Computed values

Within DD-PBE0 on HSE06 geometries, a pair made of Nb substituting for Hf and an O vacancy in monoclinic hafnium dioxide [No. 14] (charge -2, spin 1/2, on the O site with 4 Hf at a mean 2.20 Å, about C1 symmetry, nucleus: Hf with 6 O at 2.10 to 2.22 Å, 3.09 Å from the atom with the most spin) is found to have a local spin population from Voronoi analysis of 0.007 electrons.